r2SCAN run on KNaIn2Si2 [P4mm] finished: energy of formation = -0.02 eV per atom